GGA-PBEsol predicts that a Br-for-Se substitution (Br_Se) in Y8SiTe3Se3 in No. 166 (1 of 6 replaced) has a DOS near E_F (about ±0.4 eV) of 0.462 states/eV per atom.
r²SCAN gives a Pd-for-Au substitution (Pd_Au) (next to 7 Ag, 3 Au and 2 Sn) in Sn2Ag5Au5 in No. 12 (1 of 15 replaced) a DOS near E_F (about ±0.4 eV) of 0.287 states/eV per atom.
DFT-LDA predicts that Y4Ru3Rh in P4/mmm has a DOS near E_F (about ±0.4 eV) of 0.783 states/eV per atom.
r²SCAN gives a N-for-O substitution (N_O) in Cu2OCl2 in No. 70 (1 of 6 replaced) a DOS near E_F (about ±0.4 eV) of 0.633 states/eV per atom.
GGA-PBEsol gives a Zn-for-Mn substitution (Zn_Mn) in AlAu5Mn in No. 123 (1 of 4 replaced) a DOS near E_F (about ±0.4 eV) of 0.361 states/eV per atom, a spin polarization near the Fermi level of -5.86 %, a net spin magnetisation per cell of 4.314 μB and a max. atomic spin moment m_s of 4.235 μB.
MS-B86bl predicts that SnPtS3Te in Cm has a DOS near E_F (about ±0.4 eV) of 0.136 states/eV per atom.
GGA-PBEsol predicts that a neutral missing Pt atom (V_Pt) in Cu2NiPt in No. 123 (supercell size: 32 atoms) has a DOS near E_F (about ±0.4 eV) of 1.302 states/eV per atom, a net spin magnetisation per cell of 0.004 μB and a max. atomic spin moment m_s of 0.001 μB.
HISS predicts that Ti3HfCN2 in No. 1 has a DOS near E_F (about ±0.4 eV) of 0.253 states/eV per atom.
r2SCAN+rVV10 gives neutral antisite W on the Mn sublattice (W_Mn) (site 4 of 4) in Mn8MoW3 in No. 156 (supercell size: 36 atoms) a DOS near E_F (about ±0.4 eV) of 1.167 states/eV per atom.
DFT-LDA gives a neutral missing Ga atom (V_Ga) in GaLa3O in No. 123 (supercell size: 25 atoms) a DOS near E_F (about ±0.4 eV) of 0.858 states/eV per atom.
r²SCAN predicts that neutral antisite Si on the Ge sublattice (Si_Ge) (site 1 of 4) in Sn7Ge4Si in No. 156 (supercell size: 36 atoms) has a DOS near E_F (about ±0.4 eV) of 0.098 states/eV per atom.
r²SCAN gives Mg6VFeO8 in P4/mmm (remark: doubtful: the cells may differ in a second way, such as a distortion that only some of them made, so their differences needn't come from the stated change) a DOS near E_F (about ±0.4 eV) of 0.231 states/eV per atom and a spin polarization near the Fermi level of -17.69 %.
GGA-PBEsol predicts that a neutral missing Ta atom (V_Ta) (site 1 of 2) in NbTa2HfC4 in No. 25 (supercell size: 32 atoms) (remark: doubtful) has a DOS near E_F (about ±0.4 eV) of 0.267 states/eV per atom.
MS1 gives Ir2TaTi5 in No. 115 a DOS near E_F (about ±0.4 eV) of 1.113 states/eV per atom.
r²SCAN gives a Mn-for-Co substitution (Mn_Co) (site 2 of 9) in Co9Ir5 in No. 156 (x_Mn = 3.7%) a DOS near E_F (about ±0.4 eV) of 0.907 states/eV per atom, a spin polarization near the Fermi level of -25.83 %, a net spin magnetisation per cell of 58.24 μB and a max. atomic spin moment m_s of 3.210 μB.
rVV10 gives an As-for-Si substitution (As_Si) in NbSiSe in No. 129 (1 of 8 replaced) a DOS near E_F (about ±0.4 eV) of 0.451 states/eV per atom.